Simulation summary

DFT (r2SCAN) run on amorphous InGaZnO4 of low density (5.53 g/cm³), Zn atom (neighbours O at 1.87, 1.91, 2.09 and 2.35 Å; H at 1.82 Å; nearest metal Ga at 3.08 Å; 1.82 Å from the defect) at interstitial H (charge 0; as H on metal; nearest metals Zn at 1.8 Å, Zn at 1.8 Å, Zn at 3.4 Å, Zn at 3.4 Å and Ga at 3.5 Å) (remark: a learned potential made the glass; the isotropic part lacks core polarization; this form is never the stable one in HSE06) finished: isotropic ⁶⁷Zn hyperfine coupling constant = -52.4 MHz, smallest-magnitude principal component of the zinc-67 hyperfine interaction = -36.0 MHz, intermediate-magnitude principal component of the zinc-67 hyperfine interaction = -53.0 MHz, largest-magnitude ⁶⁷Zn A-tensor principal component = -68.1 MHz